Simulation summary

α-cristobalite SiO2(101) with 4.9 single silanols per nm², reaction W(CO)6 → W(CO)5* + CO (neutral ligand's displacement), 1.63 nm² cell by RPBE//r²SCAN+rVV10 (remark: not checked against measurements) → transition-state energy relative to the adsorbed state 1.40 eV, TS energy vs. separated reactants 1.70 eV, reverse barrier from the adsorbed products 0.42 eV, overall energy barrier including desorption (largest rise from any state to a later one) 1.70 eV
clean silicon (001) surface with a 2×1 reconstruction, reaction BCl3(g) → BCl2* + Cl* (dissociative adsorption; the two halves go to neighbouring atoms of two dimers in one row) at whichever two nearby dimer atoms give the lowest path (bare Si and bare Si), in-plane supercell area 2.36 nm² by r²SCAN+rVV10 (remark: this method missed its lab check on barriers; a state with two lone dangling bonds may have a lower, spin-polarized form; no saddle was found; the barrier from the intact adsorbed state is unknown) → energy barrier measured from the start of the path 0.00 eV